DFT results

Within PET-OMat-S (machine-learned potential), tungsten nitride (W$_2$N) (R-3m) is found to have a volume of 12.2 Å³ per atom.
Within MACE-MPA-0 (machine-learned potential), ZrTaCP (P4/mmm) is found to have a volume of 14.5 Å³ per atom.